Calculated properties

1. (101)-oriented alpha-cristobalite SiO₂ with 4.9 Q3 Si-OH surface sites per nm², band of the Si-O stretch of O bonded to Mo and Si (mixed with the Mo-O stretch of O bonded to Mo and Si; one mode per cell) at the reacting site before the step O-MoOCl3* + H2S → O-MoOCl2(SH)* + HCl (earlier: MoOCl4 binds at O-H and loses Cl as HCl), 1.6 nm² cell: rev-vdW-DF2 (remark: not checked against measurements) infrared intensity (per cell, field normal to the surface) 400 km/mol